- (CH3)2NNH2* → CH3N(CH2)NH2* + H* on Mo(110) precovered with 1.7 C6H6/nm², slab area 1.75 × 10⁻¹⁴ cm² per cell: r2SCAN+rVV10//rev-vdW-DF2 (remark: the same calculation in rev-vdW-DF2 missed its lab check on clean surfaces' barriers; any barrier to entering the layer is left out) apparent activation energy relative to the gas-phase reactant -1.13 eV
- the reaction Ir(cod)(Cp)* → Ir(cyclo[CCH2CH2CHCHCH2CH2CH])(Cp)* + H* on Ir(211) precovered with 5.5 H per nm², 1.82 nm² cell, cod: 1,5-cyclooctadiene: optB88-vdW//rev-vdW-DF2 (remark: the same calculation in rev-vdW-DF2 missed its lab check on clean surfaces' barriers; the barrier may be far too high, as the path may not begin at the reactant's lowest pose) apparent activation energy relative to the gas-phase reactant -1.73 eV, ΔETS relative to the clean surface (gas-phase reference for both) 1.10 eV
- reaction Rh(acac)(cod)* → Rh(cyclo[CCH2CH2CHCHCH2CH2CH])(acac)* + H* on Rh(211) precovered with 7.9 NH per nm², 1.78 nm² cell, acac: acetylacetonate, cod: 1,5-cyclooctadiene: r2SCAN+rVV10//rev-vdW-DF2 (remark: the same calculation in rev-vdW-DF2 missed its lab check on clean surfaces' barriers; the surface itself rearranges; the layer rearranges into a higher form than its reference, and a lower one may exist; any barrier to entering the layer is left out; the slab's lower magnetic state isn't used) apparent activation energy relative to the gas-phase reactant -0.54 eV
- reaction Cu(iPr-amd)* → Cu* + iPr-amd* on Al-terminated θ-CuAl2(001) precovered with 5.5 C2H5 per nm², 1.83 nm² cell, iPr-amd: N,N'-diisopropylacetamidinate: optB88-vdW//rev-vdW-DF2 (remark: the same calculation in rev-vdW-DF2 missed its lab check on clean surfaces' barriers; the surface itself rearranges; the layer rearranges into a higher form than its reference, and a lower one may exist) apparent activation energy relative to the gas-phase reactant -1.38 eV, ΔETS relative to the clean surface (gas-phase reference for both) 2.48 eV